| Compound | Space group | Case | Theory | Remark | Result |
|---|---|---|---|---|---|
| CdSn4Se5 | I4/m | (100) surface, 4.7 Å film | r²SCAN | - | surface formation energy 0.3 J/m2 |
| AgInSe2 | R-3m, No. 166 | point defect Sc_In, 1 in 7 | HSE | doubtful: it includes the strain energy of another functional's geometry | substitutional energy -3.2 eV |
| MnNi5P | P4/mmm, No. 123 | point defect V_P×, 28-atom cell, from the pure elements | HSE | doubtful: it includes the strain energy of another functional's geometry | defect formation energy 3.9 eV |
| chalcopyrite CuGaS2 | - | point defect Pt_Ga, 1 in 8 | r²SCAN | - | a 5.315 Å; unit-cell parameter c 10.54 Å; avg. dopant–NN distance (4 neighbors) 2.342 Å; lattice volume change on a per-atom basis 0.122 % |
| V6Mo (11-20) | R-3, No. 148 | 11.1 Å film | HSE | - | electron work function 4.1 eV |
| Ir3Ni | P4/mmm | (110) surface, 5.7 Å film | HSE | - | electronic DOS in a window of about ±0.2 eV centered on the Fermi energy 0.800 states/eV per atom |
| Sn3S2Se4 | C2/m, No. 12 | 2D slab, 1 layer | rev-vdW-DF2 | - | formation energy -0.3 eV/atom |
| Ba2NiO4 | I4/mmm | (001) surface, 12.9 Å film | MACE-MPA-0 (machine-learned potential) | - | surface formation energy 0.5 J/m2 |
| bixbyite Sc2O3 | - | point defect Br_O, 1 in 24 | LDA | - | total spin magnetic moment of the cell 1 Bohr magnetons; highest spin moment of any atom 0.387 Bohr magnetons |
| YPdAl5 | P4/mmm, No. 123 | point defect N_i×, 28-atom cell, from the pure elements | HSE | doubtful: it includes the strain energy of another functional's geometry | defect formation energy -0.7 eV |
| Mg5La2Y | C2/m, No. 12 | - | SCAN+rVV10 | - | electronic DOS in a window of about ±0.4 eV centered on the Fermi energy 0.783 states/eV per atom |
| BaFeTeO6 | P312 | (11-20) surface, 5.1 Å film | r2SCAN+rVV10 | - | electron affinity 5.3 eV |
| BaGa2Ge2 (10-11) | P-3m1, No. 164 | 6.7 Å film | LDA | - | theoretical E_gap 0.0 eV |
| IrAsTe | Pmn21, No. 31 | - | r²SCAN | - | a 3.939 Å; lattice constant b 5.067 Å; unit-cell parameter c 6.210 Å |
| CaGa2AsPO7 | R3, No. 146 | - | r2SCAN+rVV10 | doubtful: it includes the strain energy of another functional's geometry | mixing enthalpy with respect to R32 CaGa2As2O7 and R32 CaGa2P2O7 0.317 meV atom⁻¹ |
| Ag3O4 | - | (010)-oriented film, about 9 Å thick, with S for the outermost O | PBEsol+D3(BJ) | - | electron work function 5.7 eV |